DFT results

Calculations on a (001)-oriented surface of monoclinic CuHf10C8S4 [P2/m] (slab: large) with BEEF-vdW, on RPBE's structures yield an E_ads(F) from BEEF-vdW of 0.65 eV.